{"compound": "α-cristobalite SiO2(101) with 4.9 single silanols per nm²", "system": "C atom (in C2H9N2Si; bonded to 3 H and Si; one of 2 alike) of the adsorbed product of the step O-SiMe2(NMe2)* + N2H4 → O-SiMe2(NHNH2)* + HNMe2 (earlier: SiMe2(NMe2)2 binds at O-H and loses NMe2 as HNMe2), coverage 0.61 per nm²", "method": "r²SCAN on r²SCAN+rVV10 geometries", "remark": "the product may have lower forms", "net Bader charge of the carbon atom in the ground state [e]": -0.80, "Bader charge on core-ionised C, counting the hole's positive charge [e]": -1.39, "extra electrons in the adsorbate's Bader volumes with the core hole relative to the ground state (overestimate of charge transfer)": 0.07, "full span of initial-state C 1s XPS shifts within the set of like atoms (highest − lowest) [eV]": 0.07}